First-principles data

Q: What does CCSD(T)//ωB97X-D3(BJ) give for the gas-phase dissociative electron attachment e⁻ + Nb(NtBu)Br → NbBr⁻ + NtBu (remark: not checked against measurements; some of this molecule's thresholds have a large triples correction; a ground state's spin is unsure)?
A: The reaction threshold energy from thermochemistry at 0 K is 4.59 eV.

Q: What does CCSD(T)//ωB97X-D3(BJ) give for the gas-phase dissociative electron attachment e⁻ + La(SiMe3)Cl2 → LaCl2⁻ + SiMe3 (remark: not checked against measurements)?
A: The reaction threshold energy from thermochemistry at 0 K is 0.92 eV.

Q: What does B2GP-PLYP-D3(BJ)//ωB97X-D3(BJ) give for the gas-phase ion-pair formation e⁻ + Co(CO)(NO)(NMe3) → Co(NO)(NMe3)⁻ (as loosely held pieces) + CO⁺ + e⁻ (remark: not checked against measurements; another form is lower in this method)?
A: The reaction threshold energy from thermochemistry at 0 K is 15.62 eV.

Task: estimate the B2GP-PLYP-D3(BJ)//ωB97X-D3(BJ) result for the gas-phase ion-pair formation e⁻ + Y(NMe2)2(OH) → Y(NMe2)(OH)⁺ + NMe2⁻ + e⁻ (remark: not checked against measurements).
Answer: reaction threshold energy from thermochemistry at 0 K 8.43 eV

Task: estimate the CCSD(T)//ωB97X-D3(BJ) result for the gas-phase dissociative ionization e⁻ + SiMe3(tBu) → SiMe2(tBu) + CH3⁺ + 2 e⁻ (remark: not checked against measurements).
Answer: reaction threshold energy from thermochemistry at 0 K 13.74 eV

Q: What does ωB97M-V//ωB97X-D3(BJ) give for the gas-phase dissociative electron attachment e⁻ + RuH(iPr-amd)(CO)2 → RuH(CO)2 + iPr-amd⁻ (iPr-amd: N,N'-diisopropylacetamidinato) (remark: not checked against measurements)?
A: The reaction threshold energy from thermochemistry at 0 K is 2.25 eV.

Q: What does ωB97M-V//ωB97X-D3(BJ) give for the gas-phase dissociative ionization e⁻ + B(SMe)3 → B(SMe)2 + SMe⁺ (rearranged) + 2 e⁻ (remark: not checked against measurements)?
A: The reaction threshold energy from thermochemistry at 0 K is 12.13 eV.

Task: estimate the CCSD(T)//ωB97X-D3(BJ) result for the gas-phase dissociative ionization e⁻ + SeCl(SMe) → SeCl + SMe⁺ (rearranged) + 2 e⁻ (remark: not checked against measurements).
Answer: reaction threshold energy from thermochemistry at 0 K 10.29 eV

Q: What does ωB97M-V//ωB97X-D3(BJ) give for the gas-phase dissociative ionization e⁻ + PH(NEtMe)2 → PH(NEtMe) + NEtMe⁺ (rearranged) + 2 e⁻ (remark: not checked against measurements)?
A: The reaction threshold energy from thermochemistry at 0 K is 8.05 eV.

Q: What does PBE0-D3(BJ)//ωB97X-D3(BJ) give for the gas-phase dissociative ionization e⁻ + Hf(NMe2)3(NSi2H6) → Hf(NMe2)3⁺ + NSi2H6 + 2 e⁻ (remark: not checked against measurements)?
A: The reaction threshold energy from thermochemistry at 0 K is 10.24 eV.

Q: What does PBE0-D3(BJ)//ωB97X-D3(BJ) give for the gas-phase ion-pair formation e⁻ + Te(NH2)(NEt2) → Te(NEt2)⁺ + NH2⁻ + e⁻ (remark: not checked against measurements; a ground state's spin is unsure)?
A: The reaction threshold energy from thermochemistry at 0 K is 8.83 eV.

Q: What does PBE0-D3(BJ)//ωB97X-D3(BJ) give for the gas-phase dissociative ionization e⁻ + SbMe2(NiPr2) → SbMe(NiPr2)⁺ + CH3 + 2 e⁻ (remark: not checked against measurements)?
A: The reaction threshold energy from thermochemistry at 0 K is 8.55 eV.

Task: estimate the CCSD(T)//ωB97X-D3(BJ) result for the gas-phase dissociative ionization e⁻ + Bi(NMe2)2 → Bi(NMe2) + NMe2⁺ (rearranged) + 2 e⁻ (remark: not checked against measurements; a ground state's spin is unsure).
Answer: reaction threshold energy from thermochemistry at 0 K 7.18 eV

Task: estimate the r²SCAN-D4//ωB97X-D3(BJ) result for the gas-phase dissociative electron attachment e⁻ + Hf(NMe2)3(SMe) → Hf(NMe2)2(SMe)⁻ + NMe2 (remark: not checked against measurements).
Answer: reaction threshold energy from thermochemistry at 0 K 3.79 eV

Q: What does CCSD(T)//ωB97X-D3(BJ) give for the dissociative attachment process e + WCl4(OH) → Cl + WCl3(OH)⁻ in the gas phase (remark: not checked against measurements)?
A: The reaction threshold energy from thermochemistry at 0 K is 1.02 eV.

Q: What does B2GP-PLYP-D3(BJ)//ωB97X-D3(BJ) give for the gas-phase ion-pair formation e⁻ + La(OAc)3 → La(OAc)2⁺ + OAc⁻ + e⁻ (remark: not checked against measurements)?
A: The reaction threshold energy from thermochemistry at 0 K is 7.77 eV.

Task: estimate the CCSD(T)//ωB97X-D3(BJ) result for the gas-phase dissociative electron attachment e⁻ + AlMe(NMe2)2 → Al(NMe2)2 + CH3⁻ (remark: not checked against measurements).
Answer: reaction threshold energy from thermochemistry at 0 K 3.55 eV

Task: estimate the ωB97M-V//ωB97X-D3(BJ) result for the gas-phase ion-pair formation e⁻ + NbCl4(OSiMe3) → NbCl3(OSiMe3)⁺ + Cl⁻ + e⁻ (remark: not checked against measurements).
Answer: reaction threshold energy from thermochemistry at 0 K 6.40 eV

Task: estimate the PBE0-D3(BJ)//ωB97X-D3(BJ) result for the gas-phase dissociative ionization e⁻ + Y(NH2)(NEtMe)2 → Y(NH2)(NEtMe) + NEtMe⁺ (rearranged) + 2 e⁻ (remark: not checked against measurements).
Answer: reaction threshold energy from thermochemistry at 0 K 8.66 eV

Task: estimate the r²SCAN-D4//ωB97X-D3(BJ) result for the gas-phase ion-pair formation e⁻ + Zr(NMe2)3(OSiH3) → Zr(NMe2)2(OSiH3)⁺ + NMe2⁻ + e⁻ (remark: not checked against measurements).
Answer: reaction threshold energy from thermochemistry at 0 K 8.74 eV

Task: estimate the CCSD(T)//ωB97X-D3(BJ) result for the gas-phase ion-pair formation e⁻ + GaMe3(NHMe2) → GaMe2(NHMe2)⁺ + CH3⁻ + e⁻ (remark: not checked against measurements).
Answer: reaction threshold energy from thermochemistry at 0 K 8.09 eV

Q: What does B2GP-PLYP-D3(BJ)//ωB97X-D3(BJ) give for the gas-phase dissociative electron attachment e⁻ + NbF4(NEtMe) → NbF3(NEtMe)⁻ + F (remark: not checked against measurements)?
A: The reaction threshold energy from thermochemistry at 0 K is 4.51 eV.

Task: estimate the r²SCAN-D4//ωB97X-D3(BJ) result for the gas-phase ion-pair formation e⁻ + MgCp(iPr) → Mg(iPr)⁺ + Cp⁻ + e⁻ (remark: not checked against measurements).
Answer: reaction threshold energy from thermochemistry at 0 K 8.11 eV

Task: estimate the CCSD(T)//ωB97X-D3(BJ) result for the gas-phase dissociative ionization e⁻ + VH(vinyl)3 → VH(vinyl)2⁺ (rearranged) + C2H3 + 2 e⁻ (remark: not checked against measurements; a large triples correction).
Answer: reaction threshold energy from thermochemistry at 0 K 8.37 eV

Task: estimate the r²SCAN-D4//ωB97X-D3(BJ) result for the gas-phase dissociative ionization e⁻ + SbH(iPr)2 → Sb(iPr)2⁺ + H + 2 e⁻ (remark: not checked against measurements).
Answer: reaction threshold energy from thermochemistry at 0 K 9.85 eV

Task: estimate the PBE0-D3(BJ)//ωB97X-D3(BJ) result for the gas-phase dissociative electron attachment e⁻ + SeCl(NEt2) → Se(NEt2) + Cl⁻ (remark: not checked against measurements).
Answer: reaction threshold energy from thermochemistry at 0 K -0.95 eV

Q: What does ωB97M-V//ωB97X-D3(BJ) give for the gas-phase dissociative electron attachment e⁻ + Nb(O)HEt2 → NbHEt2⁻ (rearranged) + O (remark: not checked against measurements)?
A: The reaction threshold energy from thermochemistry at 0 K is 7.16 eV.

Task: estimate the B2GP-PLYP-D3(BJ)//ωB97X-D3(BJ) result for the gas-phase dissociative electron attachment e⁻ + WCl5(NHtBu) → WCl5⁻ + NHtBu (remark: not checked against measurements).
Answer: reaction threshold energy from thermochemistry at 0 K -0.72 eV

Task: estimate the B2GP-PLYP-D3(BJ)//ωB97X-D3(BJ) result for the gas-phase dissociative ionization e⁻ + Al(NMe2) → Al + NMe2⁺ (rearranged) + 2 e⁻ (remark: not checked against measurements).
Answer: reaction threshold energy from thermochemistry at 0 K 9.51 eV

Q: What does ωB97M-V//ωB97X-D3(BJ) give for the gas-phase dissociative ionization e⁻ + Zr(tBu)(OMe)3 → Zr(OMe)3 + tBu⁺ + 2 e⁻ (remark: not checked against measurements)?
A: The reaction threshold energy from thermochemistry at 0 K is 9.22 eV.

Task: estimate the PBE0-D3(BJ)//ωB97X-D3(BJ) result for the gas-phase ion-pair formation e⁻ + Mo(NtBu)(NMe2) → Mo(NtBu)⁻ + NMe2⁺ (rearranged) + e⁻ (remark: not checked against measurements).
Answer: reaction threshold energy from thermochemistry at 0 K 8.74 eV

Task: estimate the CCSD(T)//ωB97X-D3(BJ) result for the gas-phase dissociative electron attachment e⁻ + MoCl2(PMe3) → MoCl(PMe3)⁻ + Cl (remark: not checked against measurements).
Answer: reaction threshold energy from thermochemistry at 0 K 3.52 eV